Calculated properties

| crystal | symmetry | system | theory | remark | result |
|---|---|---|---|---|---|
| SnIr2Ba2Si | P4mm | point defect Ge_{Sn}, 1 out of 4 | r2SCAN meta-GGA | doubtful: it includes the strain energy of another functional's geometry | substitution energy -0.74 eV |
| Fe3Ge2 | R-3m | - | MACE-MPA-0 (machine-learned potential) | - | bulk modulus 109 GPa |